Computed values

* Ru(0001), with a full layer of H in fcc hollows, C atom (bonded to H and 2 N; C-N 1.32 to 1.34 Å) of intact adsorbed 1,2,4-triazole, coverage 0.99 per nm²: r²SCAN on r²SCAN+rVV10 geometries (remark: a charge-transfer final state, so the main line may lie higher) Bader charge of C (with the core hole, counting its charge) -0.24 e, adsorbate's gain of Bader electrons with the core hole (which overstates the charge transfer) 0.72
* clean C54 TiSi2(001) surface, C atom (bonded to H and 2 C, and to Ti of the surface) of intact adsorbed HfCp(NMe2)3, coverage 0.64 per nm²: r²SCAN on r²SCAN+rVV10 geometries (remark: the thin slab distorts; the surface is metastable, as it has a lower form; partly dissociated, with a bond stretched by over 18%) Bader charge of C (ground state) -0.17 e, Bader charge of C (with the core hole, counting its charge) -1.34 e, adsorbate's gain of Bader electrons with the core hole (which overstates the charge transfer) 0.55